DFT results

compound, system, functional, total spin-up minus spin-down population of the Ca atoms [electrons], total spin-up minus spin-down population of the Ga atoms [electrons], total spin-up minus spin-down population of the O atoms [electrons]
β-gallia, "defect pair of calcium on the gallium site and an oxygen vacancy, charge +3, spin 1, on the Ga site with 4 O at a mean 1.84 Å and the O site with 3 Ga at a mean 1.91 Å, about C1 symmetry", r2SCAN on HSE06 geometries, -0.01, -0.05, 2.06